Calculated properties

ZnIr$_{3}$Sc$_{2}$ (P-3m1), (11-20)-oriented surface, 13.3 Å film
functional: r²SCAN
E$_{surf}$: 2.06 J/m²

SrAg8Ga4 (P-1), Cu substituting for Ag (10-fold site), 1 in 16
functional: r2SCAN+D4
DOS within ~0.4 eV of E$_{F}$: 0.287 states/eV per atom

Al$_{5}$Cr$_{2}$Hf (C2/m), niobium at the hafnium position, 1 in 4
functional: r²SCAN
DOS within ~0.4 eV of E$_{F}$: 0.367 states/eV per atom
spin polarization near E$_{F}$: -15.30 %
net μ$_{spin}$ per cell: 26.33 Bohr magnetons
largest on-site spin moment: 3.256 Bohr magnetons

Al$_{5}$RhW$_{2}$ (P4/mmm), neutral aluminum monovacancy (next to 6 Al, 2 Rh and 4 W), 32-atom cell
functional: PBEsol
DOS within ~0.4 eV of E$_{F}$: 0.648 states/eV per atom